Mg-Sc-Pd compound Mg₂ScPd₃ (space group #123) / PBEsol / E_f -0.78 eV per atom
In₆S₂OSe₆ (space group #44) / r2SCAN / E_f -0.75 eV per atom
Mn-Au-Pd compound MnAuPd (space group #107) / LDA (remark: not the ground state; doubtful: it includes the strain energy of another functional's geometry) / E_f -0.01 eV per atom
In4Al3As4Bi3 (space group R3m) / PET-OMAD-S (machine-learned potential) / E_f -0.07 eV per atom
La-Gd-Ni-Ga compound LaGdNi₄Ga₂ (space group #187) / PBEsol / E_f -0.53 eV per atom
La-Au-Zn compound LaAu₄Zn₃ (space group #123) / r2SCAN / E_f -0.43 eV per atom
Nb3WCN2 (space group Imm2) / PBEsol / E_f -0.83 eV per atom
Ba2SrI6 (space group P-62m) / HSE06 / E_f -2.04 eV per atom
MgVN₂ (magnesium vanadium nitride) (space group #166), ferromagnetic / PBEsol / E_f -1.08 eV per atom
Mg₂ZnSb₂ (magnesium zinc antimonide) (space group #72) / PET-OMat-S (machine-learned potential) / E_f -0.22 eV per atom
Au2SnBi (space group P3m1) / r2SCAN / E_f -0.06 eV per atom
ScCu4Cd (space group F-43m) / PBEsol / E_f -0.25 eV per atom